Computed values

anti-CdI2-type OTi2 | GFN1-xTB (tight binding) | D(E) averaged from about 0.2 eV below to about 0.2 eV above E_F: 2.315 states/eV per atom | mean magnitude of the group velocity on the Fermi surface: 0.795 10⁵ m/s
B2GeN4Zn (space group I-42m) | HSE | cell volume per atom: 8.3 Å³/atom
Co2In4LiTi4 (space group P2/m) | r²SCAN | cell volume per atom: 17.6 Å³/atom
La2Pt3Sn4Zn (space group P-4m2), +3% biaxial strain in the (001) plane, other dimensions held | OFR2 | D(E) averaged from about 0.2 eV below to about 0.2 eV above E_F: 0.453 states/eV per atom
C3H5N5 (space group P21/c) | rVV10 | calculated min. direct gap: 3.406 eV
Ag4AlGa3S8 (space group C2) | r²SCAN | calculated min. direct gap: 1.754 eV
Ti2Co3NiSiGe3 (space group P1) | MACE-MPA-0 (machine-learned potential) | cell volume per atom: 13.8 Å³/atom
La4O3 (space group I4/mmm), +1% biaxial strain in the (001) plane, other dimensions held | AM05 | D(E) averaged from about 0.2 eV below to about 0.2 eV above E_F: 0.706 states/eV per atom